First-principles data

r2SCAN on r2SCAN+rVV10 geometries gives a Pca2_1 HfO2 (001) slab in vacuum (6 cation layers) (c as the polar axis, each termination takes up 2 H2O per cell of area 26 Å², terminations named for their as-cleaved polarity) (remark: not checked against measurements; the film left that phase as it relaxed, and what it became depends on the search; sensitive to the arrangement of H) a vacuum level offset ΔE_vac (positive polar face minus negative polar face) of -0.45 eV.
ωB97M-V/SMD//B3LYP-D4 gives the In-As bond-breaking step in wet etching of InAs (modeled by the In(OH)2(H2O)-AsH2 cluster) by liquid water (no explicit water beyond the model, etchant concentration 1 mol·L⁻¹, hydrolysis mechanism) (remark: this method missed its lab check; includes the metal's uptake of water; the metal may hold too few waters) an electronic energy of the pre-reaction complex with respect to the separated reactants of -34.6 kJ mol⁻¹, an electronic energy of the first transition state relative to the separated reactants (2 H transfers) of 94.6 kJ/mol, an electronic energy of the intermediate relative to the separated reactants (with the bond whole and no new group other than water on the metal) of 29.6 kJ/mol, a ΔE_elec of the In–As bond-breaking transition state TS2 vs. separated reactants of 47.6 kJ mol⁻¹ and a product complex (PC) electronic energy relative to infinitely separated reactants of 41.9 kJ mol⁻¹.
LAK on r2SCAN geometries predicts that a Ga atom (neighbours O at 1.77, 1.82 and 1.88 Å; H at 1.60 Å; nearest metal Zn at 2.93 Å; 1.59 Å from the defect) at an O vacancy holding one H (charge +1; as H on metal; the missing O was bonded to 2 Ga and 1 Zn; nearest metals Ga at 1.6 Å, Ga at 2.0 Å, Zn at 2.5 Å, Zn at 3.1 Å and Zn at 3.3 Å) in non-crystalline Ga-Zn oxide of metal composition Ga:Zn = 1:1 (remark: such values missed their lab check; a learned potential made the glass; the sign means little, as η is near 1) has a ⁷¹Ga QCC (C_Q) of -12.9 MHz and an asymmetry parameter η of the electric field gradient tensor of 0.94.
PBE0-D3(BJ)//ωB97X-D3(BJ) predicts that the gas-phase dissociative ionization e⁻ + Hf(NMe2)3(OMe) → Hf(NMe2)2(OMe) + NMe2⁺ (rearranged) + 2 e⁻ (remark: not checked against measurements) has a thermochemical threshold at 0 K of 9.79 eV.